DFT results

Calculations on Sc-substituted polar orthorhombic HfO₂ with Sc on 18.8% of cation sites and 4.69% of the O sites vacant to compensate it (fully relaxed, one Hf₂₆Sc₆O₆₁ SQS, uniform switching through the tetragonal P4_2/nmc structure) with r2SCAN+rVV10 (remark: not checked against measurements; the polar phase is strongly distorted; a more distorted form of the stress-free polar phase is lower; the tetragonal structure is distorted; the reversed state isn't stable) yield an Eb to reach the tetragonal phase of 15.0 meV per formula unit. With r2SCAN+rVV10, we obtain for polar orthorhombic (Pca21) HfO2 with Be on 9.38% of the cation sites and compensating vacancies on 4.69% of the O sites (stress-free, one quasi-random Hf29Be3O61 cell, uniform polarization reversal through the tetragonal structure) (remark: not checked against measurements; the polar phase is strongly distorted; a more distorted form of the stress-free polar phase is lower; the tetragonal structure is distorted; the reversed state isn't stable) an Eb to reach the tetragonal phase of 12.1 meV per formula unit. With HSE06 on r2SCAN+rVV10 geometries, we obtain for Al-substituted polar orthorhombic ZrO₂ with Al on 6.25% of cation sites and 1.56% of the O sites vacant to compensate it ((111) thin film, in-plane biaxial strain -1%, one Zr₃₀Al₂O₆₃ quasirandom supercell, homogeneous ferroelectric switching with the path passing through the tetragonal polymorph) (remark: not checked against measurements; the polar phase is strongly distorted; the reversed state isn't stable) an Eb to reach the tetragonal phase of 4.7 meV per formula unit. With HSE06 on r2SCAN+rVV10 geometries, we obtain for polar orthorhombic (Pca21) ZrO2 with Sm on 12.5% of the cation sites and compensating vacancies on 3.12% of the O sites (stress-free, one quasi-random Zr28Sm4O62 cell, uniform polarization reversal through the tetragonal structure) (remark: not checked against measurements; a more distorted form of the stress-free polar phase is lower; the tetragonal structure is distorted; the reversed state isn't stable) an Eb to reach the tetragonal phase of 7.7 meV per formula unit. With r2SCAN+rVV10, we obtain for Ga-substituted polar orthorhombic ZrO₂ with Ga on 12.5% of cation sites and 3.12% of the O sites vacant to compensate it (fully relaxed, one Zr₂₈Ga₄O₆₂ SQS, uniform switching through the tetragonal P4_2/nmc structure) (remark: not checked against measurements; the polar phase is strongly distorted; the reversed state isn't stable) an Eb to reach the tetragonal phase of 3.8 meV per formula unit. With r2SCAN+rVV10, we obtain for Al,Ge-codoped polar orthorhombic (Pca2_1) ZrO₂ with Al on 12.5% and Ge on 6.25% of the cation sites and compensating vacancies on 3.12% of the O sites (fully relaxed, one Zr₂₆Al₄Ge₂O₆₂ SQS, uniform switching through the tetragonal P4_2/nmc structure) (remark: not checked against measurements; the polar phase is strongly distorted; the tetragonal structure is distorted; the reversed state isn't stable) an Eb to reach the tetragonal phase of 16.5 meV per formula unit. With r2SCAN+rVV10, we obtain for Sr-substituted polar orthorhombic ZrO₂ with Sr on 3.12% of cation sites and 1.56% of the O sites vacant to compensate it ((111) thin film, in-plane biaxial strain -3%, one Zr₃₁SrO₆₃ quasirandom supercell, homogeneous ferroelectric switching with the path passing through the tetragonal polymorph) (remark: not checked against measurements; the tetragonal structure is distorted; the reversed state isn't stable) an Eb to reach the tetragonal phase of 32.2 meV per formula unit. Calculations on Er-substituted polar orthorhombic Hf₀.₅Zr₀.₅O₂ with Er on 18.8% of cation sites and 4.69% of the O sites vacant to compensate it (fully relaxed, one Hf₁₃Zr₁₃Er₆O₆₁ SQS, uniform switching through the tetragonal P4_2/nmc structure) with r2SCAN+rVV10 (remark: not checked against measurements; the polar phase is strongly distorted; a more distorted form of the stress-free polar phase is lower; the tetragonal structure is distorted; the reversed state isn't stable) yield an Eb to reach the tetragonal phase of 5.2 meV per formula unit. Calculations on Fe-substituted polar orthorhombic ZrO₂ with Fe on 12.5% of cation sites and 3.12% of the O sites vacant to compensate it (fully relaxed, one Zr₂₈Fe₄O₆₂ SQS, uniform switching through the tetragonal P4_2/nmc structure) with HSE06 on r2SCAN+rVV10 geometries (remark: not checked against measurements; the reversed state isn't stable) yield an Eb to reach the tetragonal phase of 18.9 meV per formula unit. With r2SCAN+rVV10, we obtain for orthorhombic Pca2_1 Hf₀.₅Zr₀.₅O₂ doped with Ge on 6.25% of the cation sites, with uncompensated vacancies on 3.12% of the O sites (fully relaxed, one Hf₁₅Zr₁₅Ge₂O₆₂ SQS, uniform switching through the tetragonal P4_2/nmc structure) (remark: not checked against measurements; the tetragonal structure is distorted; the reversed state isn't stable) an Eb to reach the tetragonal phase of 29.9 meV per formula unit. Calculations on Dy-substituted polar orthorhombic Hf₀.₅Zr₀.₅O₂ with Dy on 12.5% of cation sites and 3.12% of the O sites vacant to compensate it (fully relaxed, one Hf₁₄Zr₁₄Dy₄O₆₂ SQS, uniform switching through the tetragonal P4_2/nmc structure) with HSE06 on r2SCAN+rVV10 geometries (remark: not checked against measurements; the tetragonal structure is distorted; the reversed state isn't stable) yield an Eb to reach the tetragonal phase of 25.7 meV per formula unit. Calculations on La-substituted polar orthorhombic Hf₀.₅Zr₀.₅O₂ with La on 6.25% of cation sites and 1.56% of the O sites vacant to compensate it ((111) thin film, in-plane biaxial strain -3%, one Hf₁₅Zr₁₅La₂O₆₃ quasirandom supercell, homogeneous ferroelectric switching with the path passing through the tetragonal polymorph) with r2SCAN+rVV10 (remark: not checked against measurements; the tetragonal structure is distorted; the reversed state isn't stable) yield an Eb to reach the tetragonal phase of 12.9 meV per formula unit. With HSE06 on r2SCAN+rVV10 geometries, we obtain for Co-substituted polar orthorhombic ZrO₂ with Co on 9.38% of cation sites and 4.69% of the O sites vacant to compensate it (fully relaxed, one Zr₂₉Co₃O₆₁ SQS, uniform switching through the tetragonal P4_2/nmc structure) (remark: not checked against measurements; the reversed state isn't stable) an Eb to reach the tetragonal phase of 36.8 meV per formula unit. Calculations on La,Al-codoped polar orthorhombic (Pca2_1) ZrO₂ with La on 6.25% and Al on 6.25% of the cation sites and compensating vacancies on 3.12% of the O sites (fully relaxed, one Zr₂₈La₂Al₂O₆₂ SQS, uniform switching through the tetragonal P4_2/nmc structure) with HSE06 on r2SCAN+rVV10 geometries (remark: not checked against measurements; the polar phase is strongly distorted; the reversed state isn't stable) yield an Eb to reach the tetragonal phase of 0.4 meV per formula unit. Calculations on polar orthorhombic (Pca21) Hf0.5Zr0.5O2 with Gd on 12.5% of the cation sites, Ce on 6.25% of the cation sites and compensating vacancies on 3.12% of the O sites (stress-free, one quasi-random Hf13Zr13Gd4Ce2O62 cell, uniform polarization reversal through the tetragonal structure) with r2SCAN+rVV10 (remark: not checked against measurements; the polar phase is strongly distorted; a more distorted form of the stress-free polar phase is lower; the reversed state isn't stable) yield an Eb to reach the tetragonal phase of 6.3 meV per formula unit. Calculations on Be-substituted polar orthorhombic ZrO₂ with Be on 6.25% of cation sites and 3.12% of the O sites vacant to compensate it (fully relaxed, one Zr₃₀Be₂O₆₂ SQS, uniform switching through the tetragonal P4_2/nmc structure) with r2SCAN+rVV10 (remark: not checked against measurements; the tetragonal structure is distorted; the reversed state isn't stable) yield an Eb to reach the tetragonal phase of 27.9 meV per formula unit. Calculations on Al-substituted polar orthorhombic Hf₀.₅Zr₀.₅O₂ with Al on 6.25% of cation sites and 1.56% of the O sites vacant to compensate it ((111) thin film, in-plane biaxial strain -2%, one Hf₁₅Zr₁₅Al₂O₆₃ quasirandom supercell, homogeneous ferroelectric switching with the path passing through the tetragonal polymorph) with r2SCAN+rVV10 (remark: not checked against measurements; the polar phase is strongly distorted; the tetragonal structure is distorted; the reversed state isn't stable) yield an Eb to reach the tetragonal phase of 0.3 meV per formula unit. With r2SCAN+rVV10, we obtain for Bi-substituted polar orthorhombic ZrO₂ with Bi on 12.5% of cation sites and 3.12% of the O sites vacant to compensate it (fully relaxed, one Zr₂₈Bi₄O₆₂ SQS, uniform switching through the tetragonal P4_2/nmc structure) (remark: not checked against measurements; the tetragonal structure is distorted; the reversed state isn't stable) an Eb to reach the tetragonal phase of 21.4 meV per formula unit. With HSE06 on r2SCAN+rVV10 geometries, we obtain for polar orthorhombic (Pca21) ZrO2 with Al on 6.25% of the cation sites, Y on 6.25% of the cation sites and compensating vacancies on 3.12% of the O sites (stress-free, one quasi-random Zr28Al2Y2O62 cell, uniform polarization reversal through the tetragonal structure) (remark: not checked against measurements; a more distorted form of the stress-free polar phase is lower; the tetragonal structure is distorted; the reversed state isn't stable) an Eb to reach the tetragonal phase of 12.9 meV per formula unit. Calculations on Ga-substituted polar orthorhombic Hf₀.₅Zr₀.₅O₂ with Ga on 6.25% of cation sites and 1.56% of the O sites vacant to compensate it ((111) thin film, in-plane biaxial strain +2%, one Hf₁₅Zr₁₅Ga₂O₆₃ quasirandom supercell, homogeneous ferroelectric switching with the path passing through the tetragonal polymorph) with r2SCAN+rVV10 (remark: not checked against measurements; the tetragonal structure is distorted; the reversed state isn't stable) yield an Eb to reach the tetragonal phase of 22.0 meV per formula unit. Calculations on Hf₀.₅Zr₀.₅O₂ (Pca2₁) doped with Si at 9.38% of the cation sublattice (fully relaxed, one Zr₁₅Hf₁₄Si₃O₆₄ SQS, uniform switching through the tetragonal P4_2/nmc structure) with r2SCAN+rVV10 (remark: not checked against measurements; the tetragonal structure is distorted; the reversed state isn't stable) yield an Eb to reach the tetragonal phase of 3.5 meV per formula unit. Calculations on Co-substituted polar orthorhombic Hf₀.₅Zr₀.₅O₂ with Co on 9.38% of cation sites and 4.69% of the O sites vacant to compensate it (fully relaxed, one Zr₁₅Hf₁₄Co₃O₆₁ SQS, uniform switching through the tetragonal P4_2/nmc structure) with HSE06 on r2SCAN+rVV10 geometries (remark: not checked against measurements; the reversed state isn't stable) yield an Eb to reach the tetragonal phase of 7.1 meV per formula unit. Calculations on Pca2₁ HfO₂ with La on 12.5% and W on 6.25% of the cation sites (fully relaxed, one Hf₂₆La₄W₂O₆₄ SQS, uniform switching through the tetragonal P4_2/nmc structure) with r2SCAN+rVV10 (remark: not checked against measurements; the tetragonal structure is distorted; the reversed state isn't stable) yield an Eb to reach the tetragonal phase of 23.2 meV per formula unit. With HSE06 on r2SCAN+rVV10 geometries, we obtain for Ba-substituted polar orthorhombic ZrO₂ with Ba on 3.12% of cation sites and 1.56% of the O sites vacant to compensate it ((001) thin film, in-plane biaxial strain -3%, one Zr₃₁BaO₆₃ quasirandom supercell, homogeneous ferroelectric switching with the path passing through the tetragonal polymorph) (remark: not checked against measurements; the reversed state isn't stable) an Eb to reach the tetragonal phase of 39.4 meV per formula unit. Calculations on La,Sc-codoped polar orthorhombic (Pca2_1) Hf₀.₅Zr₀.₅O₂ with La on 6.25% and Sc on 6.25% of the cation sites and compensating vacancies on 3.12% of the O sites (fully relaxed, one Hf₁₄Zr₁₄La₂Sc₂O₆₂ SQS, uniform switching through the tetragonal P4_2/nmc structure) with HSE06 on r2SCAN+rVV10 geometries (remark: not checked against measurements; the polar phase is strongly distorted; the tetragonal structure is distorted; the reversed state isn't stable) yield an Eb to reach the tetragonal phase of 25.0 meV per formula unit. Calculations on Gd,Ge-codoped polar orthorhombic (Pca2_1) ZrO₂ with Gd on 12.5% and Ge on 6.25% of the cation sites and compensating vacancies on 3.12% of the O sites (fully relaxed, one Zr₂₆Gd₄Ge₂O₆₂ SQS, uniform switching through the tetragonal P4_2/nmc structure) with HSE06 on r2SCAN+rVV10 geometries (remark: not checked against measurements; the polar phase is strongly distorted; the tetragonal structure is distorted; the reversed state isn't stable) yield an Eb to reach the tetragonal phase of 10.7 meV per formula unit. With HSE06 on r2SCAN+rVV10 geometries, we obtain for polar orthorhombic (Pca21) ZrO2 with Cd on 9.38% of the cation sites and compensating vacancies on 4.69% of the O sites (stress-free, one quasi-random Zr29Cd3O61 cell, uniform polarization reversal through the tetragonal structure) (remark: not checked against measurements; the polar phase is strongly distorted; the tetragonal structure is distorted; the reversed state isn't stable) an Eb to reach the tetragonal phase of 4.6 meV per formula unit. With r2SCAN+rVV10, we obtain for Mg-substituted polar orthorhombic ZrO₂ with Mg on 3.12% of cation sites and 1.56% of the O sites vacant to compensate it ((111) thin film, in-plane biaxial strain -3%, one Zr₃₁MgO₆₃ quasirandom supercell, homogeneous ferroelectric switching with the path passing through the tetragonal polymorph) (remark: not checked against measurements; the tetragonal structure is distorted; the reversed state isn't stable) an Eb to reach the tetragonal phase of 22.2 meV per formula unit. Calculations on polar orthorhombic (Pca21) Hf0.5Zr0.5O2 with La on 12.5% of the cation sites, Ce on 6.25% of the cation sites and compensating vacancies on 3.12% of the O sites (stress-free, one quasi-random Hf13Zr13La4Ce2O62 cell, uniform polarization reversal through the tetragonal structure) with r2SCAN+rVV10 (remark: not checked against measurements; the polar phase is strongly distorted; the tetragonal structure is distorted; the reversed state isn't stable) yield an Eb to reach the tetragonal phase of 7.9 meV per formula unit. With r2SCAN+rVV10, we obtain for Y-doped ferroelectric orthorhombic ZrO₂ (Pca2_1) with 12.5% of the cations substituted, the dopants clustered on neighboring sites and charge-compensating vacancies on 3.12% of the O sites (no applied stress, Zr₂₈Y₄O₆₂ supercell, polarization reversed uniformly by way of the tetragonal phase) (remark: not checked against measurements; the polar phase is strongly distorted; the reversed state isn't stable) an Eb to reach the tetragonal phase of 11.6 meV per formula unit.